Simulation summary

PET-OMAD-S (machine-learned potential) gives Au2SiSe3 [Cmc21] a formation energy of -0.14 eV per atom.

r²SCAN gives SnPd3Te2Se6 [P1] a formation energy of -0.33 eV per atom.

GGA-PBEsol predicts that InNi8Ca3 [R3m, No. 160] has a formation energy of -0.20 eV per atom.

r²SCAN predicts that In7P5As2 [I-4m2] (+4.5% biaxial strain in the (100) plane) has a V/N of 28.2 A^3/atom.

GGA-PBEsol gives Cu2YMg [P63/mmc, No. 194] a density of states N(E) averaged over approximately EF ± 0.2 eV of 0.744 states/eV per atom.

GGA-PBEsol predicts that Mo3Co2Cu3 [R32] (on the lattice of Mo3Rh2Cu3) has a C13 of 103.4 GPa, a C33 of 295.8 GPa, a C44 of 42.54 GPa, a maximum site-projected spin moment of 0.302 μ_B, a VRH Poisson's ratio of 0.341 and an aggregate compressional wave velocity VP of 4.980 km/s.

MACE-MPA-0 (machine-learned potential) predicts that Ta12Cu3Ni [I4/mmm] (remark: without LO-TO splitting) has a highest optical phonon frequency at Γ of 187 cm^-1.

PET-OMat-S (machine-learned potential) predicts that GaScHf6N [P3m1, No. 156] has a formation energy of -0.47 eV per atom.